Computed values

| crystal | symmetry | functional | result |
|---|---|---|---|
| orthorhombic BaCeCuSe₃ | Cmcm | HSE06 | calculated bandgap energy 2.0 eV |
| Ba3Lu2O5S | P4/mmm | r²SCAN | effective hole mass parallel to the ab plane 1.1 m_e |
| Sc7Ga2Te2 | Imm2 | r²SCAN | density of states at the Fermi energy including spin-orbit interaction 0.58 per eV per atom |
| cubic LaRh₃B | Pm-3m | r²SCAN | La-5d N(EF) per eV per La atom 0.098; La-4f N(EF) per eV per La atom 0.008; Rh-4d N(EF) per eV per Rh atom 0.85; B-2p N(EF) per eV per B atom 0.040 |
| triclinic copper(II) monofluorophosphate (CuPO₃F) | P-1 | r2SCAN shifted to the HSE06 gap | refractive index at 589 nm at 35° to the c axis 1.56; refractive index at 589 nm in a direction 54° from the b axis 1.61; real part of the refractive index at 589 nm with the electric field 6° off the a axis 1.70 |
| orthorhombic Sc₃IrCu | Cmcm | r²SCAN | bulk modulus K 96 GPa |
| rhombohedral La₄Ce₃YN₈ | R-3m | r²SCAN | resistivity–mean free path product along the worst axis 32.3 ×10⁻¹⁶ Ω m²; current spin polarization -44 % |
| rhombohedral YbCo₃ | R-3m | r²SCAN | average atomic basin volume of ytterbium from Bader analysis 14.6 Å³; average atomic basin volume of cobalt from Bader analysis 14.2 Å³ |
| monoclinic CrCl₃·6H₂O | C2/c | r2SCAN+U+rVV10 | ΘCW 0.12 K |
| cubic Zr₄C₃N | Pm-3m | r²SCAN | 400–700 nm absorption cross section per volume of a sphere in water in the small-particle limit 14 μm²/μm³; 700–1350 nm absorption cross section per volume of a sphere in water in the small-particle limit 11 μm²/μm³ |
| tetragonal NbCo₃Ga₂ | P4/mmm | r²SCAN | resistivity–mean free path product along the worst axis 33.3 ×10⁻¹⁶ Ω m² |
| trigonal Pt₃Cu₂Zn | P-3m1 | r²SCAN | g(EF) 0.29 per eV per atom |
| cubic CsRb₂CrH₆ | Fm-3m | r2SCAN shifted to the HSE06 gap | static refractive index n(0) 1.71; high-frequency dielectric constant ε∞ 2.91; 589 nm refractive index 1.74; Abbe coefficient 29; energy at which direct absorption first reaches 1 per micrometre 4.64 eV; calculated absorption edge offset above Eg 0.25 eV |
| UFeB4 | Pbam | r²SCAN | density of states at the Fermi energy including spin-orbit interaction 0.57 per eV per atom |
| ErPdSn | Pnma | r²SCAN | Er 5d orbital occupancy per atom 2.0; erbium 5d band centre (filled states only, Fermi level at zero) -2.46 eV; Pd 4d orbital occupancy per atom 9.3; palladium 4d band centre (filled states only, Fermi level at zero) -3.45 eV; Sn 5s orbital occupancy per atom 1.3; tin 5s band centre (filled states only, Fermi level at zero) -7.92 eV |
| hexagonal Ta₂GaB | P6₃/mmc | r²SCAN | R at λ = 450 nm 43 %; R at λ = 550 nm 46 %; R at λ = 633 nm 48 %; R at λ = 650 nm 49 % |